crystal	space group	case	functional	result
monoclinic NbPd4Au	C2/m	-	r²SCAN	K0 198 GPa
KNpO3	Pnma	-	r²SCAN	total magnetic moment per atom 0.4 μB/atom
monoclinic YBi15O24	Pm	-	r²SCAN	electron effective mass me* along the b direction 0.33 m_e; electron mass 19° off the [101] direction 0.36 m_e; [10−1]-direction electron mass 0.42 m_e
PdZn2In	Cmcm	-	r²SCAN	absorptive part of the interband relative permittivity at 0.5 eV 93; absorptive part of the interband relative permittivity at 0.75 eV 50; absorptive part of the interband relative permittivity at 1 eV 34; absorptive part of the interband relative permittivity at 1.25 eV 25; absorptive part of the interband relative permittivity at 1.5 eV 20; absorptive part of the interband relative permittivity at 2 eV 17
orthorhombic SrCaGaGe	Amm2	-	r²SCAN	Sr 4d contribution to N(EF) in states per eV per Sr atom 0.24; Ca 3d contribution to N(EF) in states per eV per Ca atom 0.27; Ga 4s contribution to N(EF) in states per eV per Ga atom 0.011; Ga 4p contribution to N(EF) in states per eV per Ga atom 0.38; Ge 4s contribution to N(EF) in states per eV per Ge atom 0.002; Ge 4p contribution to N(EF) in states per eV per Ge atom 0.18
Rb2KOsO4	I4/mmm	-	r²SCAN	shortest Os–O distance 1.84 Å; shortest K–O distance 2.69 Å; shortest Rb–O distance 2.98 Å
BiTiS2	P3m1	-	r2SCAN+rVV10	ρλ figure of merit along the worst transport axis 17.3 ×10⁻¹⁶ Ω m²
quadruple perovskite YMn3Al4O12	-	-	r2SCAN+U	average Bader charge of Y 2.25 e; average Bader charge of Mn 1.82 e; average Bader charge of Al 2.59 e; average Bader charge of O -1.51 e
monoclinic Sc(Se2O6)(SeO3)	Cc	-	HSE06	calculated bandgap energy 0.0 eV
ScB3O6	C2	-	r2SCAN shifted to the HSE06 gap	direct absorption onset at α = 1 μm⁻¹ 6.65 eV; calculated absorption edge offset above Eg 0.43 eV; direct absorption onset at α = 10 μm⁻¹ 6.87 eV; α at 589 nm (direct transitions only) 0.00 per μm; ideal solar conversion efficiency of a 0.5 micron thick PV cell without phonon-assisted absorption 0.0 %
monoclinic Rh5CuIn6	P2/m	-	r²SCAN	formation energy -0.4 eV per atom
tetragonal La2CoO4	I4/mmm	-	r²SCAN	average on-site plus induced spin moment μs per Co 2.81 μB
K2PbNpCl8	P2/m	-	r2SCAN+rVV10	local magnetic moment on Np 2.91 μB
monoclinic LiV6O13	C2/m	-	r2SCAN+U	unscreened Drude plasma energy 0.73 eV; lowest principal unscreened plasma frequency 0.07 eV; energy of the lowest plasmon mode 9.66 eV; total solar absorptance of an opaque surface 77 %; T_lum (film thickness 10 nm) 76 %; width of the hyperbolic region 0.05 eV
NbMnCoAl	F-43m	-	r²SCAN	energy above the hull (EAH) 108 meV per atom; cohesion energy 4.74 eV per atom; calculated density 7.53 g/cc
Ba3Cu2Au4	C2/m	-	r²SCAN	calculated energy gap including spin-orbit interaction 0.00 eV
tetragonal Ti3Mo2Au	P4/mmm	-	r²SCAN	EFG Vzz (Mo) 5.17 ×10²¹ V/m²; EFG asymmetry parameter η at the Mo site 0.00; unsigned quadrupole coupling constant (QCC) of Mo 2.75 MHz; maximum molybdenum nuclear quadrupole resonance (NQR) frequency 0.825 MHz
tetragonal LaIrSbO	P4/nmm	-	r²SCAN	5d orbital population per La atom (occupied states) 1.4; centre of gravity of the occupied La 5d states with respect to the Fermi energy -4.69 eV; 4f orbital population per La atom (occupied states) 0.2; centre of gravity of the occupied La 4f states with respect to the Fermi energy -3.63 eV; 5d orbital population per Ir atom (occupied states) 8.2; centre of gravity of the occupied Ir 5d states with respect to the Fermi energy -3.34 eV
C16H18CuO10	P-1	-	r2SCAN+rVV10	m*_DOS (electrons) 10 m_e; effective conduction band density of states (300 K) 8.1e+20 per cm³; energy separation to the next conduction band of the same spin 0.32 eV; energy of the opposite-spin conduction band minimum above the CBM 0.35 eV; effective mass of a hole (m*h) 25 m_e; mh* (DOS) 11 m_e
tetragonal Cu5S4	I-42m	-	r²SCAN	T_lum (film thickness 10 nm) 88 %; width of the hyperbolic region 0.00 eV; ⟨ε2^inter⟩ (800–2500 nm) 9.5
ZrTi2Ga	P2/m	-	r²SCAN	reflectivity at 450 nm 52 %; reflectivity at 550 nm 54 %; reflectivity at 633 nm 54 %; reflectivity at 650 nm 54 %
tetragonal MnSnO4	I-4m2	-	r2SCAN+U	wavelength of the dip in R(λ) 560 nm; dip reflectivity R_dip 14 %
trigonal Rb3ICl2	P-3m1	-	r2SCAN+rVV10	atomic volume 39 Å³ per atom
RbTlCuBr6	P1	-	r2SCAN+rVV10	m*_DOS (electrons) 8.8 m_e; effective conduction band density of states (300 K) 6.5e+20 per cm³; energy separation to the next conduction band of the same spin 0.40 eV; effective mass of a hole (m*h) 9.9 m_e; mh* (DOS) 7.5 m_e; Nv at room temperature 5.2e+20 per cm³
C16H18Cl2O2Sn	P-1	119Sn Mössbauer spectrum	r2SCAN+rVV10	δ(Sn) relative to CaSnO3 or SnO2 1.59 mm/s; Mössbauer quadrupole splitting of tin 3.40 mm/s; EFG Vzz (Sn) -40.5 ×10²¹ V/m²; EFG asymmetry parameter η at the Sn site 0.27
monoclinic Pt3Au7	C2/m	-	r²SCAN	average Bader charge of Pt -0.09 e; average Bader charge of Au 0.04 e
monoclinic Ni3IrSb8	P2/m	-	r²SCAN	atomic volume 22 Å³ per atom
hexagonal La2Co2Br	P-6m2	-	r²SCAN	nearest-neighbour spacing d(Co–Co) 2.35 Å; shortest La–Co distance 3.04 Å; shortest La–Br distance 3.37 Å
tetragonal La4Ag3Sb8	I-42m	-	r2SCAN+rVV10	wavelength of the dip in R(λ) 690 nm; dip reflectivity R_dip 37 %
RbPdRhF6	Imma	-	r²SCAN	average on-site plus induced spin moment μs per Pd 2 μB
Ag2Zn(CO3)2	R-3	-	HSE06	calculated bandgap energy 3.1 eV
orthorhombic Ba2Fe6O11	Pnnm	-	r²SCAN	Curie–Weiss θ -1330 K